compound & symmetry & system & functional & remark & largest shift of a host atom [Å] \\
\hline
Y3PO3 & P-1 & neutral O interstitial, 28-atom cell & r²SCAN & - & 0.694 \\
Cr$_{2}$AgS$_{4}$ & I4$_{1}$/amd, #141 & neutral native Ag interstitial (Ag$_{\mathrm{i}}$), 28-site supercell & r²SCAN & - & 1.617 \\
Mn$_{2}$RuC$_{6}$N$_{6}$ & P$\bar{3}$1m, #162 & neutral H interstitial (H$_{\mathrm{i}}$), 30-site supercell & HSE & - & 0.480 \\
RaHfS$_{3}$ & Pm, #6 & neutral native Hf interstitial (Hf$_{\mathrm{i}}$), 30-site supercell & GGA-PBEsol & - & 0.837 \\
CaPt$_{3}$P & C2/m, #12 & neutral Pt vacancy (V$_{\mathrm{Pt}}$) (12-fold site), 30-site supercell & r²SCAN & - & 0.104 \\
Hf2Sn3S4Se6 & P3m1 & neutral Sn interstitial, 45-atom cell & r2SCAN+D3(BJ) & - & 0.439 \\
Ag$_{3}$As$_{2}$O$_{8}$ & P$\bar{1}$, #2 & neutral Li interstitial (Li$_{\mathrm{i}}$), 26-site supercell & r²SCAN & - & 0.731 \\
MgAu6Zn5 & C2/m & neutral N interstitial, 24-atom cell & r²SCAN & - & 0.503 \\
Na$_{6}$CdGe$_{2}$ & C2/m, #12 & neutral Cd vacancy (V$_{\mathrm{Cd}}$), 36-site supercell & r²SCAN & - & 1.260 \\
SrRuIrO6 & P312 & neutral F interstitial, 27-atom cell & r²SCAN & doubtful & 0.206 \\
Y$_{5}$Hf$_{3}$N$_{8}$ & R$\bar{3}$m, #166 & neutral native Hf interstitial (Hf$_{\mathrm{i}}$), 32-site supercell & r²SCAN & - & 1.881 \\
ZnAs$_{2}$ (zinc diarsenide) & I4$_{1}$22, #98 & neutral native As interstitial (As$_{\mathrm{i}}$), 24-site supercell & r²SCAN & - & 0.849 \\
Sc$_{3}$GaAl$_{4}$N$_{8}$ & Cm, #8 & neutral Cu interstitial (Cu$_{\mathrm{i}}$), 32-site supercell & r²SCAN & - & 0.585 \\
In6GaAs6Sb & P1 & neutral In interstitial, 28-atom cell & r²SCAN & - & 2.482 \\
Ca$_{2}$Pt$_{7}$CuP$_{3}$ & I$\bar{4}$m2, #119 & neutral H interstitial (H$_{\mathrm{i}}$), 26-site supercell & r²SCAN & - & 0.194 \\
LiBH4 & Ama2 & neutral Cu interstitial, 48-atom cell & GGA-PBEsol & - & 2.651 \\
Sc$_{2}$BiO & P4/nmm, #129 & neutral native O interstitial (O$_{\mathrm{i}}$), 32-site supercell & r²SCAN & - & 0.436 \\
Mg$_{5}$MnS$_{6}$ & C2/m, #12 & neutral F interstitial (F$_{\mathrm{i}}$), 36-site supercell & HSE & - & 0.735 \\
RaSrBr$_{4}$ & R$\bar{3}$m, #166 & neutral native Sr interstitial (Sr$_{\mathrm{i}}$), 24-site supercell & r²SCAN & - & 0.174 \\
BaCuO$_{2}$ (barium cuprate) & P3$_{1}$21, #152 & neutral He interstitial (He$_{\mathrm{i}}$), 36-site supercell & r²SCAN & - & 0.125 \\
KMgH9C2O10 & P-1 & neutral O interstitial, 46-atom cell & GGA-PBEsol & - & 0.502 \\
LaNiO6At & P312 & neutral F interstitial, 27-atom cell & r²SCAN & - & 0.189 \\
InGa$_{6}$P$_{7}$ & Imm2, #44 & neutral native P interstitial (P$_{\mathrm{i}}$), 28-site supercell & r²SCAN & - & 1.168 \\
La3RhAl3Ge2 & P31m & neutral N interstitial, 27-atom cell & r²SCAN & - & 0.350 \\
Ti$_{5}$Co$_{2}$ & C2/c, #15 & neutral native Co interstitial (Co$_{\mathrm{i}}$), 28-site supercell & r²SCAN & - & 0.713 \\
Ba$_{2}$Pt$_{6}$AlP & R$\bar{3}$m, #166 & neutral native Ba interstitial (Ba$_{\mathrm{i}}$), 30-site supercell & r²SCAN & - & 1.024 \\
Sc2SnN & P63/mmc & neutral Sn interstitial, 32-atom cell & GGA-PBEsol & - & 0.929 \\
Sc$_{5}$Ge$_{3}$ & Fmmm, #69 & neutral H interstitial (H$_{\mathrm{i}}$), 32-site supercell & r²SCAN & - & 0.020 \\
GaB$_{4}$P$_{5}$ & R3m, #160 & neutral native Ga interstitial (Ga$_{\mathrm{i}}$), 40-site supercell & r²SCAN & - & 1.422 \\
CaPt$_{3}$B & P$\bar{6}$m2, #187 & neutral O interstitial (O$_{\mathrm{i}}$), 30-site supercell & r²SCAN & - & 0.613 \\
Mg$_{4}$SnSb & P4/mmm, #123 & neutral C interstitial (C$_{\mathrm{i}}$), 48-site supercell & r²SCAN & - & 0.732 \\
W$_{3}$RhB$_{3}$ & Cmcm, #63 & neutral native B interstitial (B$_{\mathrm{i}}$), 42-site supercell & r²SCAN & - & 0.550 \\